{"formula": "amorphous 3:1:2 indium-gallium-zinc oxide", "case": "O atom (bonded to 1 In, 1 Ga and 1 Zn at 1.86 to 2.18 Å), defect-free, melt-quenched sample 6", "xc": "r2SCAN with semicore states", "remark": "such values missed their lab check; a learned potential made the glass", "¹⁷O quadrupolar coupling constant C_Q [MHz]": 3.55}
{"formula": "third transition state in the aqueous cleavage of the Si-N bond of SiF2-NH in the ring SiF2NH(SiH2NH)2 (a cluster model of silicon nitride) by acid hydrolysis with H3O⁺", "case": "3 further explicit waters, etchant at 1 mol/L, associative path; at this point: 2 H transfers", "xc": "ωB97M-V/SMD//B3LYP-D4", "WBI of the Si–N bond to the leaving group": 0.57, "intrinsic atomic orbital partial charge on the central silicon atom [e]": 1.89, "leaving-nitrogen IAO charge [e]": -1.08}